AgPtCu2 (P2/c), +2% biaxial strain parallel to (001), zero out-of-plane strain by EAM (force field) => strain energy 9.331 meV per atom, mean in-plane normal stress in the tension-positive convention 5.135 GPa
MgZnSSe (R3m), -1% equibiaxial strain in (10-10) by CHGNet 0.3.0+D3(BJ) (machine-learned potential) => strain energy 0.645 meV per atom, mean in-plane normal stress in the tension-positive convention -0.466 GPa
spinel MgSc2S4, [001] axis strained uniaxially by +1.5% by PET-MAD-S 1.6 (machine-learned potential) => strain energy 0.865 meV per atom, uniaxial tensile stress (negative in compression) 0.888 GPa
MgZnGeSiAs4 (I-4), [110] axis strained uniaxially by +2.4% by PBEsol => strain energy 3.195 meV per atom, uniaxial tensile stress (negative in compression) 1.855 GPa
hcp Ru (P63/mmc), +0.8% biaxial strain in the (0001) plane by CHGNet 0.3.0 (machine-learned potential) => strain energy 1.809 meV per atom, mean in-plane normal stress in the tension-positive convention 2.884 GPa
C6Al2Cl10N2S4 (P-1), [001] axis strained uniaxially by -1% by r²SCAN+D3(BJ) => strain energy 0.029 meV per atom, uniaxial tensile stress (negative in compression) -0.048 GPa
MgZrCo2 (Fm-3m), +4.5% equibiaxial strain in (110) by PET-OMat-S (machine-learned potential) => strain energy 37.14 meV per atom, mean in-plane normal stress in the tension-positive convention 8.120 GPa
Y4Ir3Au (P4/mmm), +3% uniaxial strain along [100] by MACE-MPA-0 (machine-learned potential) => strain energy 4.294 meV per atom, uniaxial tensile stress (negative in compression) 2.370 GPa